DFT results

SCAN gives KRbGa2F6 [P1, no. 1] (remark: doubtful: it includes the strain energy of another functional's geometry) a ΔE_mix vs. P-1 RbGaF3 and P-1 KGaF3 of 2.384 meV atom⁻¹.